Simulation summary

crystal	case	method	remark	result
an O vacancy near the interface of amorphous La2O3 on amorphous SiO2	2.4 Å into the amorphous La2O3 from interface 1	HSE	one site in one model; the glass itself may hold the carrier; a lower electronic state wasn't relaxed; a broken-symmetry spin state; this method missed its lab check	E(-1/-2) − E_V, with E_V of amorphous La₂O₃ 4.66 eV
oxygen vacancy (V_O) close to the interface between amorphous La₂O₃ and amorphous HfO₂	3-coordinated site (all Hf) in amorphous HfO₂, 4.3 Å away from interface 1	TASK	one site in one model; a nearby site is lower; a lower state of another sort isn't counted; includes a wider rearrangement of the stack; a lower structure may be missing; the same calculation in HSE06 missed its lab check	E(+2/+1) − E_V, with E_V of amorphous La₂O₃ 1.51 eV